{"formula": "SrNi4P2", "sg": "Cmmm", "case": "(110) surface, 14.9 Å film", "xc": "WC", "theoretical band gap E_g [eV]": 0.00}
{"formula": "MoIr3Al2", "sg": "P4/mmm", "case": "(110) surface, 10.2 Å film", "xc": "GGA-PBEsol", "theoretical band gap E_g [eV]": 0.00}